Simulation summary

Compound & Case & Functional & Remark & Result \\
\hline
bare Cu2O(111) & ordered monolayer of the carboxylic acid C12H25NO2 (R-COOH → RCOO* + H*, R = 11-aminoundecyl, H* on a surface anion), 4.84 molecules per nm², 3 per cell & BEEF-vdW on rev-vdW-DF2 geometries & this kind of calculation missed its lab check; such changes were mostly too negative; a non-stoichiometric surface may be more stable; not every molecule is bonded to the surface; protons moved, so the layer isn't quite the equation's product; includes a rearrangement of the surface & coating-induced work function change Δφ from the vacuum level shift under flat-band conditions -2.22 eV \\
hydroxyl-terminated α-Al2O3(0001) (bridging OH, 15.3 nm⁻²) & ordered monolayer of the silanetriol C11H27NO3Si (O-H* + R-Si(OH)3 → O-Si(OH)2R* + H2O, R = 11-aminoundecyl), 1-molecule cell, 5.11 molecules/nm² & BEEF-vdW on rev-vdW-DF2 geometries & this kind of calculation missed its lab check; such changes were mostly too negative; the silanes aren't cross-linked & coating-induced work function change Δφ from the vacuum level shift under flat-band conditions 0.79 eV \\
bare Pt(111) surface & ordered monolayer of the carboxylic acid C12H24O2 (R-COOH → RCOO* + ½ H2, R = undecyl), 1-molecule cell, 3.75 molecules/nm² & rev-vdW-DF2 & this kind of calculation missed its lab check; such changes were mostly too negative & change in work function after coating (Δφ) -1.89 eV \\
bare rutile GeO2(110) & ordered monolayer of the carboxylic acid C19H38O2 (R-COOH → RCOO* + H*, R = octadecyl, H* on a surface anion), 4.2 molecules per nm², 3 per cell & BEEF-vdW on rev-vdW-DF2 geometries & this kind of calculation missed its lab check; sensitive to the slab's thickness; such changes were mostly too negative & coating-induced work function change Δφ from the vacuum level shift under flat-band conditions -1.64 eV \\
bare Nb(110) surface & ordered monolayer of the thiol C4H10S (R-SH → RS* + ½ H2, R = butyl), 2-molecule cell, 5.21 molecules/nm² & r2SCAN+rVV10 on rev-vdW-DF2 geometries & this kind of calculation missed its lab check; such changes were mostly too negative & change in work function after coating (Δφ) -2.48 eV \\
bare Co(0001) surface & ordered monolayer of the sulfonic acid C6H6O3S (R-SO3H → RSO3* + ½ H2, R = phenyl), 1-molecule cell, 3.17 molecules/nm² & BEEF-vdW on rev-vdW-DF2 geometries & this kind of calculation missed its lab check; such changes were mostly too negative & change in work function after coating (Δφ) -0.42 eV \\
bare Ag(111) surface & ordered monolayer of the carboxylic acid C13H23F3O2 (R-COOH → RCOO* + ½ H2, R = 12,12,12-trifluorododecyl), 1-molecule cell, 3.47 molecules/nm² & optB88-vdW on rev-vdW-DF2 geometries & this kind of calculation missed its lab check; such changes were mostly too negative; noisy by about 0.05 eV & change in work function after coating (Δφ) 0.48 eV \\
bare rutile TiO2(110) & ordered monolayer of the carboxylic acid C7HF5O2 (R-COOH → RCOO* + H*, R = pentafluorophenyl, H* on a surface anion), 2-molecule cell, 3.49 molecules/nm² & rev-vdW-DF2 & this kind of calculation missed its lab check; sensitive to the slab's thickness; such changes were mostly too negative & coating-induced work function change Δφ from the vacuum level shift under flat-band conditions 0.07 eV \\
bare Rh(111) surface & ordered monolayer of the thiol C2H6S (R-SH → RS* + ½ H2, R = ethyl), 2-molecule cell, 4.6 molecules/nm² & rev-vdW-DF2 & this kind of calculation missed its lab check; such changes were mostly too negative & change in work function after coating (Δφ) -1.76 eV \\
bare Cu(110) surface & ordered monolayer of the amine C4H11N (R-NH2 → RNH2*, R = butyl), 2-molecule cell, 4.46 molecules/nm² & rev-vdW-DF2 & this kind of calculation missed its lab check; such changes were mostly too negative; a thicker slab binds a little more weakly & change in work function after coating (Δφ) -2.48 eV \\
bare m-ZrO2(001) surface & ordered monolayer of the alcohol C12H26O (R-OH → RO* + H*, R = dodecyl, H* on a surface anion), 2-molecule cell, 2.48 molecules/nm² & rev-vdW-DF2 & this kind of calculation missed its lab check; such changes were mostly too negative; the surface may rebuild to a lower form; includes a rearrangement of the surface & coating-induced work function change Δφ from the vacuum level shift under flat-band conditions -0.85 eV \\
bare Ni(111) surface & ordered monolayer of the phosphonic acid C8H19O3P (R-PO(OH)2 → RPO3* + H2, R = octyl), 1-molecule cell, 3.85 molecules/nm² & rev-vdW-DF2 & this kind of calculation missed its lab check; such changes were mostly too negative & change in work function after coating (Δφ) -0.72 eV \\
bare WC(0001), ending in W & ordered monolayer of the carboxylic acid C19H38O2 (R-COOH → RCOO* + ½ H2, R = octadecyl), 2-molecule cell, 3.9 molecules/nm² & optB88-vdW on rev-vdW-DF2 geometries & this kind of calculation missed its lab check; such changes were mostly too negative; noisy by about 0.05 eV; a carboxylate has bent over, and binds through its carbon too & change in work function after coating (Δφ) -1.31 eV \\
bare tetragonal SrTiO3(001), SrO-ended & ordered monolayer of the amine C4H11N (R-NH2 → RNH2*, R = butyl), 3-molecule cell, 4.95 molecules/nm² & rev-vdW-DF2 & this kind of calculation missed its lab check; such changes were mostly too negative & coating-induced work function change Δφ from the vacuum level shift under flat-band conditions -0.31 eV \\
pristine (110) face of RuAl & ordered monolayer of the alkyne C10H18 (R-C≡CH → RCC* + ½ H2, R = octyl), 1-molecule cell, 3.99 molecules/nm² & r2SCAN+rVV10 on rev-vdW-DF2 geometries & this kind of calculation missed its lab check; r2SCAN+rVV10's magnetism here may be an artefact; such changes were mostly too negative & change in work function after coating (Δφ) -0.78 eV \\
pristine (10-10) face of GaN & ordered monolayer of the phosphonic acid C12H11O3P (R-PO(OH)2 → RPO3H* + H*, R = biphenyl-4-yl, H* on a surface anion), 2-molecule cell, 4.06 molecules/nm² & rev-vdW-DF2 & this kind of calculation missed its lab check; such changes were mostly too negative; protons moved, so the layer isn't quite the equation's product & coating-induced work function change Δφ from the vacuum level shift under flat-band conditions 0.10 eV \\
bare AlN(10-10) & ordered monolayer of the alcohol C12H26O (R-OH → RO* + H*, R = dodecyl, H* on a surface anion), 4.32 molecules per nm², 2 per cell & r2SCAN+rVV10 on rev-vdW-DF2 geometries & this kind of calculation missed its lab check; such changes were mostly too negative & coating-induced work function change Δφ from the vacuum level shift under flat-band conditions -0.11 eV \\
bare rutile SnO2(110) & ordered monolayer of the alcohol C18H38O (R-OH → RO* + H*, R = octadecyl, H* on a surface anion), 1-molecule cell, 2.33 molecules/nm² & BEEF-vdW on rev-vdW-DF2 geometries & this kind of calculation missed its lab check; sensitive to the slab's thickness; such changes were mostly too negative & coating-induced work function change Δφ from the vacuum level shift under flat-band conditions -1.18 eV \\
bare Ru(10-10) & ordered monolayer of the amine C4H11N (R-NH2 → RNH2*, R = butyl), 4.36 molecules per nm², 1 per cell & BEEF-vdW on rev-vdW-DF2 geometries & this kind of calculation missed its lab check; such changes were mostly too negative & change in work function after coating (Δφ) -2.70 eV \\
pristine (110) face of RuO2 & ordered monolayer of the sulfonic acid C6H6O3S (R-SO3H → RSO3* + H*, R = phenyl, H* on a surface anion), 2-molecule cell, 3.4 molecules/nm² & optB88-vdW on rev-vdW-DF2 geometries & this kind of calculation missed its lab check; r2SCAN+rVV10's magnetism here may be an artefact; such changes were mostly too negative; noisy by about 0.05 eV; without spin, though the layer may be magnetic & change in work function after coating (Δφ) -0.85 eV \\
Si(111), with one OH on each top Si atom & ordered monolayer of the aminosilane C14H16F17NSi (O-H* + R-SiMe2(NMe2) → O-SiMe2R* + HNMe2, R = 1H,1H,2H,2H-perfluorodecyl), 2-molecule cell, 3.13 molecules/nm² & optB88-vdW on rev-vdW-DF2 geometries & this kind of calculation missed its lab check; such changes were mostly too negative & coating-induced work function change Δφ from the vacuum level shift under flat-band conditions 0.74 eV \\
bare Pd(111) & ordered monolayer of the thiol C8H18S (R-SH → RS* + ½ H2, R = octyl), 4.36 molecules per nm², 2 per cell & optB88-vdW on rev-vdW-DF2 geometries & this kind of calculation missed its lab check; r2SCAN+rVV10's magnetism here may be an artefact; such changes were mostly too negative; noisy by about 0.05 eV & change in work function after coating (Δφ) -1.60 eV \\
bare θ-TaN(0001), ending in Ta & ordered monolayer of the thiol C12H26S (R-SH → RS* + ½ H2, R = dodecyl), 2-molecule cell, 3.84 molecules/nm² & rev-vdW-DF2 & this kind of calculation missed its lab check; such changes were mostly too negative & change in work function after coating (Δφ) -1.89 eV \\
bare Al(111) surface & ordered monolayer of the thiol C11H25NS (R-SH → RS* + ½ H2, R = 11-aminoundecyl), 2-molecule cell, 4.15 molecules/nm² & rev-vdW-DF2 & this kind of calculation missed its lab check; such changes were mostly too negative; a thicker slab binds a little more weakly & change in work function after coating (Δφ) -1.45 eV \\